Computed values

Bi₄Si₃O₁₂(110) grown on cubic LaAlO₃(110) / r²SCAN+rVV10 with HSE06 band edges / valence band lineup (Bi₄Si₃O₁₂ measured from LaAlO₃) 0.02 eV
Sc₂C(01-11) deposited on Ti₄O₅(001) / r²SCAN+rVV10 / work of separation 2.12 J m-2 / shortest interatomic distance across the interface 2.07 Å / ΔΦ (Sc₂C relative to Ti₄O₅) 1.02 eV
Ta₂O₅(100) deposited on Se(10-10) / r²SCAN+rVV10 / work of separation 0.39 J m-2 / shortest interatomic distance across the interface 2.89 Å / interfacial dipole energy 0.70 eV
Mo(110) deposited on TaGe₂(10-10) / r²SCAN+rVV10 / work of separation 4.05 J m-2 / shortest interatomic distance across the interface 2.55 Å / ΔΦ (Mo relative to TaGe₂) 0.55 eV
tetragonal ZrO₂(001) deposited on RbAu(100) / r²SCAN+rVV10 / work of separation 0.68 J m-2 / shortest interatomic distance across the interface 2.77 Å / interfacial dipole energy 1.04 eV
Cmcm BaPdS2(010) on Cm ScAl3N4(010) [wurtzite (11-20)] / r²SCAN+rVV10 / work of separation 0.78 J m-2 / shortest interatomic distance across the interface 2.55 Å / interfacial dipole energy -0.99 eV
TaN(10-11) [P-6m2] deposited on Y₂S₃(10-1) / r²SCAN+rVV10 (remark: this method failed a lab check: work of separation) / work of separation 2.27 J m-2
a-Al₀.₇Si₀.₃O₁.₆₅ on GaN / dielectric-dependent PBE0 (remark: a learned potential made the glass) / theoretical gate dielectric bandgap 7.867 eV
PdTe₂/monolayer PdS₂ junction / r²SCAN+rVV10 / work of separation without relaxation 0.307 J m-2 / interfacial separation d_int 3.118 Å / work function Φ of the contact 4.801 eV / vacuum level shift on adding the 2D layer -0.069 eV
Au₂O₃(010) deposited on AlSb(110) / r²SCAN+rVV10 / work of separation 2.94 J m-2 / shortest interatomic distance across the interface 1.71 Å / interfacial dipole energy 1.92 eV
film of Al on Cd₂SeTe(110) / r2SCAN / interface energy 0.66 J m-2
Si₃N₄(10−10) (α-silicon nitride type) covered by Ni(111) / r²SCAN+rVV10 / equilibrium interface separation deq 1.65 Å
YCuS₂(100) grown on SrTa₂O₆(101) / r²SCAN+rVV10 with HSE06 band edges / valence band lineup (YCuS₂ measured from SrTa₂O₆) 2.53 eV / conduction band lineup (YCuS₂ measured from SrTa₂O₆) 0.38 eV
Ti₂O₃(01-12) deposited on AlInN₂(010) [wurtzite (10-10)] / r²SCAN+rVV10 / shortest interatomic distance across the interface 1.91 Å / interfacial dipole energy -0.74 eV
V2B3 on diamond(111) / r²SCAN with HSE06 band edges (remark: this method failed its lab check) / electron injection barrier 3.93 eV / hole injection barrier 1.36 eV
ZrC(100) deposited on LaP(100) / r²SCAN+rVV10 (remark: this method failed a lab check: work of separation) / work of separation 0.97 J m-2
Ta₂Se(001) deposited on Ta₂C(10-10) / r²SCAN+rVV10 / work of separation 1.89 J m-2 / shortest interatomic distance across the interface 2.51 Å / ΔΦ (Ta₂Se relative to Ta₂C) -0.05 eV
Ta on amorphous HfSiO4 / r²SCAN with HSE06 band edges (remark: a learned potential made the glass; doubtful) / hole injection barrier 4.681 eV
film of ZrIr₂ on Si(100) / r²SCAN with HSE06 band edges (remark: this method failed its lab check) / electron injection barrier 0.48 eV / hole injection barrier 0.64 eV
lithiophosphate-structured Li₃PO₄(110) covered by Ir(001) / r²SCAN+rVV10 / equilibrium interface separation deq 2.23 Å
cubic CdSe(100) grown on InP(100), fit 2 / HSE06 / valence band lineup (CdSe measured from InP) -0.16 eV
R-3m CdCN2(01-12) on I-4 Cu2ZnSnS4(100) / r²SCAN+rVV10 with HSE06 band edges / valence band lineup (CdCN₂ measured from Cu₂ZnSnS₄) -0.97 eV / conduction band lineup (CdCN₂ measured from Cu₂ZnSnS₄) 1.30 eV
P63/mmc BN(0001) on P63/mmc Ti(0001) / r²SCAN+rVV10 (remark: this method missed its lab check) / optical dielectric constant of the film along the surface normal 2.73
AlAs (space group F-43m, no. 216) / HSE06 / theoretical band gap Eg with spin–orbit coupling (SOC) 1.98 eV; vs observed: band gap 2.16 eV (approximate)